Simulation summary

[r2SCAN+rVV10] tetragonal zirconium cobalt tin telluride Zr2Co2SnTe [P-4m2], temperature: 300, grain: 50: lattice thermal conductivity along [001] at 300 K obtained by solving the BTE with r2SCAN force constants = 20.82 W m-1 K-1
[r2SCAN meta-GGA] orthorhombic lithium aluminum sulfide LiAl5S8 [Pmma]: ρ_calc = 2.62 g/cc, energy relative to competing phases = -3 meV/atom, cohesive energy per atom = 4.40 eV/atom; vs lab value: Li0.5Al2.5S4 (alloy, spinel, Fd-3m): density = 2.65 g/cm³ (X-ray density)
[r2SCAN+rVV10] orthorhombic Rb2Tl2HgMn5Te8 [P21212]: highest magnetic moment on any atom = 4.29 Bohr magnetons, μ0M = 0.00 T, E(lowest non-FM order) − E(FM) = -228 meV per magnetic atom
[r2SCAN meta-GGA] tetragonal scandium boride ScB4 [P4/mbm]: formation energy = -0.53 eV/atom